Calculated properties

Within GGA-PBEsol, a (112̄0)-oriented InAlAsSb surface (space group P3m1) (13.0 Å film) is found to have a mean distance to the nearest neighbour of 2.542 Å, a distance between the film's outermost nuclei of 11.42 Å and a shortest distance between two atoms of 2.409 Å.
Within GGA-PBEsol, a (100)-oriented In₃Ga₂AlP₆ surface (space group C2) (18.0 Å film) is found to have a mean distance to the nearest neighbour of 2.402 Å, a distance between the film's outermost nuclei of 16.62 Å and a shortest distance between two atoms of 2.324 Å.